Computed values

Compound, Case, Functional, Remark, Result
amorphous Ga-Zn oxide (Ga:Zn = 1:5), O vacancy (charge +1), HSE06 on r2SCAN geometries, not checked against measurements; a learned potential made the glass; such forms are almost never the stable ones; some sites may ionize in a larger cell; some sites aren't minima in HSE06; some sites have a separate and much higher structure than the next lower charge's, "mean overall electron spin resonance rms line width due to In, Ga and H hyperfine structure across 31 sites 32.4 mT; smallest overall electron spin resonance rms line width due to In, Ga and H hyperfine structure among 31 sites 0.2 mT; maximum standard deviation of the full EPR spectrum due to In, Ga and H hyperfine coupling among 31 sites 84.4 mT; site-to-site scatter (1σ, 31 sites) in the standard deviation of the entire EPR pattern arising from In, Ga and H hyperfine interactions 31.8 mT"
amorphous In-Ga oxide (In:Ga = 1:2), "O vacancy holding one H (charge 0; as H on metal; the missing O was bonded to 1 In and 2 Ga; nearest metals Ga at 1.7 Å, In at 2.1 Å, Ga at 2.4 Å, In at 3.0 Å and Ga at 3.6 Å)", r²SCAN, not checked against measurements; a learned potential made the glass; it may ionize in a larger cell; this form is never the stable one in HSE06, "standard deviation σ of the entire In, Ga and H hyperfine pattern in ESR 605.9 mT; second-moment width √M_2 of the full In, Ga and H ESR hyperfine envelope omitting the nucleus with the largest share of M_2 75.1 mT; spin participation number divided by the number of atoms in the cell (N ≈ 180) 0.033"